We ran r²SCAN on the lithium europium palladium silicide LiEu2Pd4Si3 [P-4m2] and found that its DOS at E_F is 0.74 per eV per atom.